{"compound": "gas-phase reaction Te(NEtMe)2 + NH3 → Te(NH2)(NEtMe) + HNEtMe", "method": "CCSD(T)//PBE0-D3(BJ)", "remark": "not checked against measurements", "ΔH_298K for the reaction [kJ mol⁻¹]": 13.0}
{"compound": "SiF3 + HF abstraction channel of the gas-phase H + SiF4 reaction", "method": "PBE0-D3(BJ)//ωB97X-D3(BJ)", "298 K reaction enthalpy [kJ mol⁻¹]": 108.4}
{"compound": "the gas-phase reaction SiCl3OCH(CH2N(CH3)2)(CH3) → CH3N(CH3)CH2CHCH2 + SiCl3OH", "method": "r2SCAN+rVV10//PBE0-D3(BJ)", "remark": "not checked against measurements", "ΔH_298K of reaction [kJ mol⁻¹]": 82.4}
{"compound": "gas-phase reaction Al(CH3)Br2 → AlBr2 + CH3", "method": "r2SCAN-D4//PBE0-D3(BJ)", "remark": "not checked against measurements", "ΔH_298K of reaction [kJ mol⁻¹]": 315.6}